| compound | symmetry | system | theory | remark | result |
|---|---|---|---|---|---|
| ZrNbMo2N4 | P2/m | under biaxial strain of +0.75% in the (001) plane | DFT (r2SCAN) | - | electronic DOS in a window of about ±0.2 eV centered on the Fermi energy 0.321 states/eV per atom; elastic strain energy 2.311 meV/atom; average of the two in-plane principal stresses (tension taken as positive) 4.397 GPa |
| ε-TaN | P-62m | - | LDA (VWN) | - | electronic DOS in a window of about ±0.2 eV centered on the Fermi energy 0.098 states/eV per atom |
| RuCoNi3Al5 | Amm2 | -3% uniaxial strain along [010] | DFT (LDA) | - | electronic DOS in a window of about ±0.2 eV centered on the Fermi energy 0.611 states/eV per atom; largest atomic spin magnetic moment 0.000 Bohr magnetons |
| PbSnAs2 | R3m | - | DFT-PBE | - | electronic DOS in a window of about ±0.2 eV centered on the Fermi energy 0.510 states/eV per atom |
| Y2BiO2 | I4/mmm | ε_biax = +1.5% in the (001) plane, all other strains zero | DFT (LDA) | doubtful | electronic DOS in a window of about ±0.2 eV centered on the Fermi energy 0.124 states/eV per atom |
| Co2NiCu2 | R3m | ε_biax = -1.5% in the (0001) plane, all other strains zero | DFT-PBEsol | - | electronic DOS in a window of about ±0.2 eV centered on the Fermi energy 0.740 states/eV per atom; spin polarization near EF -52.96 %; largest atomic spin magnetic moment 1.583 Bohr magnetons; elastic strain energy 8.352 meV/atom; average of the two in-plane principal stresses (tension taken as positive) -8.528 GPa |
| 3R-NbS2 | R3m | - | DFT (LDA) | - | electronic DOS in a window of about ±0.2 eV centered on the Fermi energy 0.838 states/eV per atom; Fermi-surface average of vF 2.646 10⁵ m/s |
| HfZrMoN3 | Imm2 | - | DFT (LDA) | - | electronic DOS in a window of about ±0.2 eV centered on the Fermi energy 0.391 states/eV per atom |
| Ti2CSi | R-3m | ε_biax = +1.5% in the (10-10) plane, all other strains zero | RPBE | - | electronic DOS in a window of about ±0.2 eV centered on the Fermi energy 0.551 states/eV per atom; Fermi-surface average of vF 3.657 10⁵ m/s; elastic strain energy 7.090 meV/atom; average of the two in-plane principal stresses (tension taken as positive) 5.116 GPa |
| Ti5CN4 | R-3m | at the lattice parameters of Hf5CN4 | DFT-PBE | - | electronic DOS in a window of about ±0.2 eV centered on the Fermi energy 0.497 states/eV per atom |
| Mn6RuPd | P-6m2 | under biaxial strain of -0.75% in the (0001) plane | DFT (LDA) | - | electronic DOS in a window of about ±0.2 eV centered on the Fermi energy 1.084 states/eV per atom |
| Mn2RhGa | P4/mmm | - | DFT-PBE | - | electronic DOS in a window of about ±0.2 eV centered on the Fermi energy 0.602 states/eV per atom; Fermi-surface average of vF 3.494 10⁵ m/s; spin polarization near EF -23.58 %; largest atomic spin magnetic moment 3.350 Bohr magnetons |